DFT results

SrFeCoSi2, (100)-oriented film, thickness ≈ 12 Å, Eu substituted for the outermost Sr by GGA-PBEsol => average nearest-neighbor distance 2.388 angstrom, separation of the outermost nuclei along the surface normal 10.11 angstrom, nearest-neighbor distance between a substituted site and the rest of the film 3.086 angstrom
MgZrIrIn (110) [F-43m], t_film = 6.9 Å by r2SCAN meta-GGA => average nearest-neighbor distance 2.725 angstrom, film thickness (nucleus to nucleus) 6.307 angstrom, minimum distance between any two atoms 2.656 angstrom
MgPdAuZn (110) [F-43m], t_film = 11.1 Å by r2SCAN meta-GGA => average nearest-neighbor distance 2.672 angstrom, film thickness (nucleus to nucleus) 9.189 angstrom, minimum distance between any two atoms 2.604 angstrom
Ta3MoAs3P (010) [Cm], t_film = 6.7 Å by r2SCAN meta-GGA => average nearest-neighbor distance 2.483 angstrom, film thickness (nucleus to nucleus) 5.472 angstrom, minimum distance between any two atoms 2.363 angstrom
Pd2ZnIn (110) [Fm-3m], t_film = 8.9 Å by r2SCAN meta-GGA => average nearest-neighbor distance 2.672 angstrom, film thickness (nucleus to nucleus) 7.258 angstrom, minimum distance between any two atoms 2.619 angstrom
CsK2AsO4 (100) [I-42m], t_film = 15.9 Å by HSE06 hybrid DFT => average nearest-neighbor distance 2.091 angstrom, film thickness (nucleus to nucleus) 14.27 angstrom, minimum distance between any two atoms 1.680 angstrom
GeSbTe3 [P21/m], free-standing 2D crystal, 1 layer thick by r²SCAN+rVV10 => average nearest-neighbor distance 2.863 angstrom, separation of the outermost nuclei along the surface normal 7.327 angstrom, unit cell dimension a 4.071 angstrom, b lattice parameter 7.075 angstrom
FePtPdNi (11-20) [R3m], t_film = 4.0 Å by GGA-PBEsol => average nearest-neighbor distance 2.480 angstrom, film thickness (nucleus to nucleus) 2.652 angstrom, minimum distance between any two atoms 2.271 angstrom
Sc2PdSi2, (100) film, about 13 Å thick (on the ordered crystal's own axes), with Zr for the outermost Sc by GGA-PBEsol => average nearest-neighbor distance 2.545 angstrom, separation of the outermost nuclei along the surface normal 11.53 angstrom, nearest-neighbor distance between a substituted site and the rest of the film 2.737 angstrom
TiCr2, (10-10)-oriented film, thickness ≈ 8 Å, Mn substituted for the outermost Cr by GGA-PBEsol => average nearest-neighbor distance 2.454 angstrom, separation of the outermost nuclei along the surface normal 6.974 angstrom, nearest-neighbor distance between a substituted site and the rest of the film 2.368 angstrom
Ti3Mo2Pt (110) [P4/mmm], t_film = 6.7 Å by r2SCAN meta-GGA => average nearest-neighbor distance 2.658 angstrom, film thickness (nucleus to nucleus) 4.467 angstrom, minimum distance between any two atoms 2.630 angstrom
Hf2Pd2Au, (001) film, about 10 Å thick (on the ordered crystal's own axes), with Ni for the outermost Au by GGA-PBEsol => average nearest-neighbor distance 2.646 angstrom, separation of the outermost nuclei along the surface normal 7.159 angstrom, nearest-neighbor distance between a substituted site and the rest of the film 2.588 angstrom
YScAuAg, (110)-oriented film, thickness ≈ 10 Å, Zn substituted for the outermost Ag by GGA-PBEsol => average nearest-neighbor distance 2.834 angstrom, separation of the outermost nuclei along the surface normal 7.540 angstrom, nearest-neighbor distance between a substituted site and the rest of the film 2.855 angstrom
PdS [P42/mmc], (101) surface, 6.0 Å film by r2SCAN meta-GGA => average nearest-neighbor distance 2.301 angstrom, film thickness (nucleus to nucleus) 3.990 angstrom, minimum distance between any two atoms 2.281 angstrom
Fe4Zn3, (001)-oriented film, approx. thickness: 10 Å, orientation: {100} (parent cubic basis), substitution: Hg for outermost Zn by GGA-PBEsol => average nearest-neighbor distance 2.514 angstrom, separation of the outermost nuclei along the surface normal 9.162 angstrom, nearest-neighbor distance between a substituted site and the rest of the film 2.784 angstrom
Ir2Ni8Zn [C2/m], (100) surface, 12.2 Å film by r2SCAN meta-GGA => average nearest-neighbor distance 2.459 angstrom, film thickness (nucleus to nucleus) 11.51 angstrom, minimum distance between any two atoms 2.416 angstrom
TiMoC, (11-20)-oriented film, thickness ≈ 8 Å, Zr substituted for the outermost Ti by GGA-PBEsol => average nearest-neighbor distance 2.056 angstrom, separation of the outermost nuclei along the surface normal 6.550 angstrom, nearest-neighbor distance between a substituted site and the rest of the film 2.149 angstrom
Cd2Hg3STe4 (010) [Cm], t_film = 6.8 Å by r2SCAN meta-GGA => average nearest-neighbor distance 2.689 angstrom, film thickness (nucleus to nucleus) 5.115 angstrom, minimum distance between any two atoms 2.486 angstrom
MgCd2Se3 (10-10) [P-3m1], t_film = 10.3 Å by HSE06 hybrid DFT => average nearest-neighbor distance 2.610 angstrom, film thickness (nucleus to nucleus) 8.984 angstrom, minimum distance between any two atoms 2.534 angstrom
PtPdNi2 (11-20) [R3m], t_film = 6.7 Å by r2SCAN meta-GGA => average nearest-neighbor distance 2.479 angstrom, film thickness (nucleus to nucleus) 5.434 angstrom, minimum distance between any two atoms 2.357 angstrom
NbPtGe [Pnma], (010) surface, 7.9 Å film by r2SCAN meta-GGA => average nearest-neighbor distance 2.517 angstrom, film thickness (nucleus to nucleus) 6.481 angstrom, minimum distance between any two atoms 2.443 angstrom
Cd6S5Te (100) [C2], t_film = 12.6 Å by r2SCAN meta-GGA => average nearest-neighbor distance 2.528 angstrom, film thickness (nucleus to nucleus) 10.90 angstrom, minimum distance between any two atoms 2.465 angstrom
InGeTe [R-3m], free-standing 2D crystal, 2-layer stack by r²SCAN+D3(BJ) => average nearest-neighbor distance 2.657 angstrom, separation of the outermost nuclei along the surface normal 21.18 angstrom, average spacing between neighboring layers 12.29 angstrom
K2NaCdF6 (100) [I4/m], t_film = 9.0 Å by r2SCAN meta-GGA => average nearest-neighbor distance 2.220 angstrom, film thickness (nucleus to nucleus) 8.085 angstrom, minimum distance between any two atoms 2.047 angstrom
Hf2ZrRhAu2Al3 (010) [Amm2], t_film = 17.4 Å by r2SCAN meta-GGA => average nearest-neighbor distance 2.621 angstrom, film thickness (nucleus to nucleus) 15.94 angstrom, minimum distance between any two atoms 2.495 angstrom
BiIn3Se6 [P21/m], (010) surface, 6.2 Å film by r2SCAN meta-GGA => average nearest-neighbor distance 2.572 angstrom, film thickness (nucleus to nucleus) 4.637 angstrom, minimum distance between any two atoms 2.457 angstrom
Sb2SeTe2 [P2/m], free-standing 2D crystal, 2-layer stack by HSE06+D3 => average nearest-neighbor distance 2.880 angstrom, separation of the outermost nuclei along the surface normal 17.69 angstrom, average spacing between neighboring layers 10.21 angstrom
Tl4ZrTe4 (110) [C2/m], t_film = 12.1 Å by HSE06 hybrid DFT => average nearest-neighbor distance 2.971 angstrom, film thickness (nucleus to nucleus) 11.24 angstrom, minimum distance between any two atoms 2.770 angstrom
TiNiAg (110) [I4mm], t_film = 8.9 Å by r2SCAN meta-GGA => average nearest-neighbor distance 2.465 angstrom, film thickness (nucleus to nucleus) 6.772 angstrom, minimum distance between any two atoms 2.312 angstrom
Pt4CuAl3 (100) [Fmmm], t_film = 7.9 Å by r2SCAN meta-GGA => average nearest-neighbor distance 2.527 angstrom, film thickness (nucleus to nucleus) 6.279 angstrom, minimum distance between any two atoms 2.458 angstrom
MgScGa (001) [Pnma], t_film = 16.6 Å by r2SCAN meta-GGA => average nearest-neighbor distance 2.760 angstrom, film thickness (nucleus to nucleus) 15.73 angstrom, minimum distance between any two atoms 2.674 angstrom
MgLaSn (100) [P4/nmm], t_film = 4.6 Å by r2SCAN meta-GGA => average nearest-neighbor distance 3.009 angstrom, film thickness (nucleus to nucleus) 2.616 angstrom, minimum distance between any two atoms 2.915 angstrom